1. BAs (space group F-43m), [111] tensile test at a constant confining pressure of 8 GPa, other stresses relaxed, stress and strain measured from the hydrostatically compressed state: r²SCAN dilatation at 15% applied strain in tension 12.7 %, dilatation at 17.5% applied strain in tension 15.0 %, dilatation at 18.8% applied strain in tension 16.2 %, dilatation at 20% applied strain in tension 17.4 %
2. TiN (space group Fm-3m), in tension along [221], other stresses relaxed: r²SCAN (remark: past the first instability in r2SCAN) dilatation at 12.5% applied strain in tension 7.0 %
3. Ru (space group P6_3/mmc), ordered Mn-for-Ru substitution (1 per 16 Ru sites), cell formula Ru15Mn, SG P-6m2, charge 0, tensile axis [0001], other σij = 0: r²SCAN dilatation at 11.2% applied strain in tension 7.2 %, dilatation at 12.5% applied strain in tension 7.9 %, dilatation at 15% applied strain in tension 9.4 %, dilatation at 17.5% applied strain in tension 10.9 %
4. Ge (space group Fd-3m), ordered Bi-for-Ge substitution (1 per 16 Ge sites), cell formula Ge15Bi, SG F-43m, charge 0, tensile axis [111], other σij = 0: r²SCAN dilatation at 11.9% applied strain in tension 7.7 %
5. NiAl3 (space group Pnma), cementite-type structure, axes c < a < b, in tension along [100], other stresses relaxed: r²SCAN dilatation at 1% applied strain in tension 0.5 %, dilatation at 2.5% applied strain in tension 1.2 %, dilatation at 5% applied strain in tension 2.5 %, dilatation at 7.5% applied strain in tension 3.7 %, dilatation at 10% applied strain in tension 4.7 %, dilatation at 12.5% applied strain in tension 5.5 %
6. W (space group Pm-3n), A15 crystal, stretched in the [100] direction, cell otherwise free to relax: r²SCAN (remark: past the first instability in r2SCAN) dilatation at 30% applied strain in tension 17.1 %, dilatation at 32.5% applied strain in tension 18.7 %, dilatation at 35% applied strain in tension 20.3 %, dilatation at 37.5% applied strain in tension 21.9 %, dilatation at 40% applied strain in tension 23.5 %
7. CuAl2 (space group I4/mcm), C16 structure, in tension along [110], other stresses relaxed: r²SCAN (remark: the structure may change to another form before the highest stress; past the first instability in r2SCAN) dilatation at 27.5% applied strain in tension 12.6 %
8. CdS (space group P6_3mc), WZ, [0001] tension, other σij = 0: r²SCAN dilatation at 15% applied strain in tension 6.9 %, dilatation at 16.9% applied strain in tension 8.6 %, dilatation at 17.5% applied strain in tension 9.3 %, dilatation at 18.1% applied strain in tension 10.1 %, dilatation at 18.8% applied strain in tension 11.0 %, dilatation at 20% applied strain in tension 13.3 %
9. Al3Sc (space group Pm-3m), L1₂ structure, superimposed hydrostatic pressure of 8 GPa, [100] tension, other stresses relaxed, stress and strain relative to the pressurized cell: r²SCAN (remark: past the first instability in r2SCAN) dilatation at 47.5% applied strain in tension 31.6 %
10. CuBe (space group Pm-3m), in shear on (112) along [-1-11], other stresses relaxed: r²SCAN shear-induced dilatation at 17.5% shear strain 0.7 %, shear-induced dilatation at 21% shear strain 1.0 %
11. Ta (space group Im-3m), (123)[-1-11] shear loading, all other σij = 0: r²SCAN shear-induced dilatation at 1.4% shear strain 0.0 %, shear-induced dilatation at 3.5% shear strain 0.0 %, shear-induced dilatation at 7% shear strain 0.2 %, shear-induced dilatation at 10.5% shear strain 0.3 %, shear-induced dilatation at 14% shear strain 0.6 %
12. RuSi (space group Pm-3m), in tension along [211], other stresses relaxed: r²SCAN dilatation at 1% applied strain in tension 0.3 %, dilatation at 2.5% applied strain in tension 0.9 %, dilatation at 5% applied strain in tension 1.9 %
13. CaO (space group Fm-3m), in tension along [110], other stresses relaxed: r²SCAN dilatation at 15% applied strain in tension 9.3 %
14. BeTe (space group F-43m), (111)[-1-12] shear loading, all other σij = 0: r²SCAN shear-induced dilatation at 21% shear strain 0.5 %, shear-induced dilatation at 24.5% shear strain 0.9 %, shear-induced dilatation at 28% shear strain 1.5 %, shear-induced dilatation at 29.8% shear strain 2.2 %, shear-induced dilatation at 30.6% shear strain 2.6 %, shear-induced dilatation at 31.5% shear strain 3.5 %